HSE06 on r2SCAN geometries run on amorphous gallium-zinc oxide (1:5 Ga:Zn), Zn atom (bonded to 4 O; 2.89 Å from the defect) at interstitial H (charge -1; as a hydroxyl; nearest metals Ga at 2.2 Å, Ga at 2.5 Å, Zn at 2.6 Å, Zn at 2.6 Å and Zn at 2.9 Å) (remark: such values missed their lab check; a learned potential made the glass; it may ionize in a larger cell; metals trap two of the electrons, and in HSE06 such forms are almost never as stable as charge +1) finished: quadrupole coupling C_Q of ⁶⁷Zn = -21.6 MHz
r2SCAN run on amorphous Ga-Zn oxide (Ga:Zn = 1:2), Zn atom (bonded to 3 O; to 4 O without the defect; 2.18 Å from the defect) at an O vacancy (charge 0; the missing O was bonded to 1 Ga and 3 Zn; nearest metals Zn at 1.5 Å, Ga at 1.7 Å, Zn at 2.2 Å, Zn at 2.2 Å and Zn at 3.3 Å) (remark: such values missed their lab check; a learned potential made the glass) finished: quadrupole coupling C_Q of ⁶⁷Zn = 28.8 MHz, field-gradient asymmetry η = 0.48
r2SCAN run on amorphous indium-zinc oxide (2:1 In:Zn), Zn atom (with a share of the trapped electrons; neighbours O at 1.94, 1.94 and 2.29 Å; nearest metal In at 2.72 Å; 2.82 Å from the defect) at an O vacancy holding one H (charge -1; as H on metal; the missing O was bonded to 4 In; nearest metals In at 1.7 Å, In at 2.4 Å, In at 2.5 Å, In at 2.5 Å and Zn at 2.8 Å) (remark: such values missed their lab check; a learned potential made the glass; it may ionize in a larger cell; metals trap two of the electrons, and in HSE06 such forms are almost never as stable as charge +1; includes a lasting rearrangement of the glass) finished: quadrupole coupling C_Q of ⁶⁷Zn = 29.0 MHz, field-gradient asymmetry η = 0.18
r2SCAN run on amorphous indium-zinc oxide (1:3 In:Zn), Zn atom (bonded to 4 O; 3.38 Å from the defect) at an O vacancy holding two H (charge +2; as one H on metal and a hydroxyl; the missing O was bonded to 4 Zn; nearest metals Zn at 1.9 Å, Zn at 1.9 Å, Zn at 2.1 Å, Zn at 3.2 Å and Zn at 3.4 Å) (remark: such values missed their lab check; a learned potential made the glass) finished: quadrupole coupling C_Q of ⁶⁷Zn = -14.8 MHz, field-gradient asymmetry η = 0.66
LAK on r2SCAN geometries run on amorphous gallium-zinc oxide (1:1 Ga:Zn), Zn atom (bonded to 4 O; 3.83 Å from the defect) at an O vacancy (charge 0; the missing O was bonded to 1 Ga and 3 Zn; nearest metals Zn at 1.4 Å, Zn at 1.8 Å, Zn at 2.1 Å, Ga at 2.2 Å and Ga at 3.5 Å) (remark: such values missed their lab check; a learned potential made the glass) finished: quadrupole coupling C_Q of ⁶⁷Zn = -24.3 MHz
LAK on r2SCAN geometries run on non-crystalline In–Ga–Zn oxide with [In]:[Ga]:[Zn] = 2:1:3, Zn atom (bonded to 4 O; 3.95 Å from the defect) at interstitial H (charge -1; as H on metal; nearest metals Zn at 1.7 Å, Ga at 1.8 Å, In at 2.6 Å, Ga at 3.0 Å and Zn at 3.0 Å) (remark: such values missed their lab check; a learned potential made the glass; usually not the lowest form at this charge) finished: quadrupole coupling C_Q of ⁶⁷Zn = 29.0 MHz
LAK on r2SCAN geometries run on amorphous In-Zn oxide (In:Zn = 1:5), Zn atom (bonded to 4 O; 3.35 Å from the defect) (the higher in coupling of 2 such) at an O vacancy (charge 0; the missing O was bonded to 2 In and 2 Zn; nearest metals In at 1.7 Å, Zn at 1.9 Å, Zn at 2.1 Å, In at 2.9 Å and Zn at 3.2 Å) (remark: such values missed their lab check; a learned potential made the glass; it may ionize in a larger cell) finished: quadrupole coupling C_Q of ⁶⁷Zn = 16.2 MHz
LAK on r2SCAN geometries run on amorphous In-Zn oxide (In:Zn = 1:2), Zn atom (bonded to 4 O; 3.78 Å from the defect) at two interstitial H from a split H2 (charge 0; as one H on metal and a hydroxyl; the metals nearest to either H are Zn at 1.6 Å, Zn at 2.4 Å, Zn at 2.4 Å, Zn at 2.5 Å and In at 2.6 Å) (remark: such values missed their lab check; a learned potential made the glass) finished: quadrupole coupling C_Q of ⁶⁷Zn = 37.4 MHz
r2SCAN run on non-crystalline In–Ga–Zn oxide with [In]:[Ga]:[Zn] = 5:1:3, Zn atom (bonded to 4 O; 2.50 Å from the defect) at an O vacancy with one H 2.5 Å away (charge -1; as H on metal; the missing O was bonded to 3 In and 1 Zn; the metals nearest to the vacant site are In at 1.6 Å, In at 1.8 Å, Zn at 2.7 Å, In at 2.7 Å and In at 3.3 Å) (remark: such values missed their lab check; a learned potential made the glass; metals trap two of the electrons, and in HSE06 such forms are almost never as stable as charge +1) finished: quadrupole coupling C_Q of ⁶⁷Zn = -36.0 MHz, field-gradient asymmetry η = 0.56
r2SCAN run on amorphous gallium-zinc oxide (2:1 Ga:Zn), Zn atom (bonded to 4 O; 2.73 Å from the defect) at interstitial H (charge -1; as a hydroxyl; nearest metals Ga at 2.4 Å, Zn at 2.5 Å, Zn at 2.7 Å, Ga at 3.2 Å and Ga at 3.2 Å) (remark: such values missed their lab check; a learned potential made the glass; metals trap two of the electrons) finished: quadrupole coupling C_Q of ⁶⁷Zn = 7.6 MHz, field-gradient asymmetry η = 0.35
HSE06 on r2SCAN geometries run on amorphous In-Ga-Zn oxide (In:Ga:Zn = 1:3:6), Zn atom (bonded to 4 O; 2.90 Å from the defect) at interstitial H (charge -1; as H on metal; nearest metals Zn at 1.7 Å, Ga at 1.7 Å, Zn at 2.5 Å, Zn at 2.9 Å and Zn at 3.1 Å) (remark: such values missed their lab check; a learned potential made the glass; usually not the lowest form at this charge) finished: quadrupole coupling C_Q of ⁶⁷Zn = 23.1 MHz
r2SCAN run on non-crystalline In–Ga–Zn oxide with [In]:[Ga]:[Zn] = 1:3:2, Zn atom (bonded to 4 O; 2.66 Å from the defect) at interstitial H (charge -1; as a hydroxyl; nearest metals Zn at 2.7 Å, Ga at 2.7 Å, Ga at 2.9 Å, In at 2.9 Å and Ga at 3.2 Å) (remark: such values missed their lab check; a learned potential made the glass; metals trap two of the electrons, and in HSE06 such forms are almost never as stable as charge +1) finished: quadrupole coupling C_Q of ⁶⁷Zn = -15.6 MHz, field-gradient asymmetry η = 0.87